First-principles data

Within r2SCAN+rVV10 shifted to the HSE06 gap, LiSc(IO3)4 (No. 2) is found to have a real part of the refractive index at 589 nm with the electric field 31° off the a axis of 1.96, a refractive index at 589 nm at 32° to the c axis of 2.05 and a refractive index at 589 nm in a direction 7° from the b axis of 2.16. indium(III) selenide (No. 148) was studied in r2SCAN+rVV10 shifted to the HSE06 gap, where its ordinary refractive index at 589 nm equals 3.59 and its refractive index at 589 nm for light polarized along c equals 3.63. Within r2SCAN+rVV10 shifted to the HSE06 gap, LaAl3Br12 (No. 152) is found to have an ordinary refractive index at 589 nm of 1.75 and a refractive index at 589 nm for light polarized along c of 1.74. Within r2SCAN+rVV10 shifted to the HSE06 gap, C6H7IN2S (P-1) is found to have a real part of the refractive index at 589 nm with the electric field 17° off the a axis of 1.89, a refractive index at 589 nm in a direction 6° from the b axis of 2.18 and a refractive index at 589 nm nearly normal to the ab plane of 2.38. Within r2SCAN shifted to the HSE06 gap, LiLa(CN2)2 (P21/m) is found to have a n (E ∥ b, λ = 589 nm) of 1.83, a real part of the refractive index at 589 nm with the electric field 30° off the a axis of 2.10 and a refractive index at 589 nm at 41° to the c axis of 2.33. Cs2PdTeS (No. 44) was studied in r2SCAN+rVV10 shifted to the HSE06 gap, where its a-axis refractive index at 589 nm equals 3.36, its n (E ∥ b, λ = 589 nm) equals 2.20 and its refractive index at 589 nm for light polarized along c equals 2.64. Within r2SCAN+rVV10 shifted to the HSE06 gap, C17H18OS2 (Iba2) is found to have an a-axis refractive index at 589 nm of 1.73, a n (E ∥ b, λ = 589 nm) of 1.83 and a refractive index at 589 nm for light polarized along c of 1.82. Within r2SCAN shifted to the HSE06 gap, rubidium hexafluoroantimonate (No. 148) is found to have an ordinary refractive index at 589 nm of 1.43 and a refractive index at 589 nm for light polarized along c of 1.44. Within r2SCAN+rVV10 shifted to the HSE06 gap, LiNpBr5 (No. 15) is found to have a refractive index at 589 nm at 59° to the c axis of 1.89, a n (E ∥ b, λ = 589 nm) of 1.95 and a real part of the refractive index at 589 nm with the electric field 31° off the a axis of 1.97. Within r2SCAN shifted to the HSE06 gap, Ba7Ti2Ta4O21 (R-3m) is found to have an ordinary refractive index at 589 nm of 2.19 and a refractive index at 589 nm for light polarized along c of 2.09. Within r2SCAN shifted to the HSE06 gap, PaTiO4 (No. 13) is found to have a real part of the refractive index at 589 nm with the electric field 30° off the a axis of 1.12, a n (E ∥ b, λ = 589 nm) of 2.11 and a refractive index at 589 nm at 22° to the c axis of 2.39. Within r2SCAN shifted to the HSE06 gap + spin-orbit coupling, CsTl(BH4)2 (R-3m) is found to have an ordinary refractive index at 589 nm of 1.74 and a refractive index at 589 nm for light polarized along c of 1.72. Rb2LiTiCl6 (C2/m) was studied in r2SCAN+U+rVV10 shifted to the HSE06 gap, where its real part of the refractive index at 589 nm with the electric field 18° off the a axis equals 1.76, its n (E ∥ b, λ = 589 nm) equals 1.77 and its refractive index at 589 nm at 18° to the c axis equals 1.79. PbCrPaO6 (No. 149) was studied in r2SCAN shifted to the HSE06 gap, where its ordinary refractive index at 589 nm equals 2.32 and its refractive index at 589 nm for light polarized along c equals 2.21. monoclinic cesium tin chloride was studied in r2SCAN+rVV10 shifted to the HSE06 gap, where its n (E ∥ b, λ = 589 nm) equals 1.90, its index of refraction at 589 nm for light polarized perpendicular to the ab-plane equals 1.95 and its a-axis refractive index at 589 nm equals 2.05. Within r2SCAN shifted to the HSE06 gap, Ga4SnO8 (No. 12) is found to have a real part of the refractive index at 589 nm with the electric field 22° off the a axis of 1.84, a refractive index at 589 nm at 12° to the c axis of 1.86 and a n (E ∥ b, λ = 589 nm) of 1.89.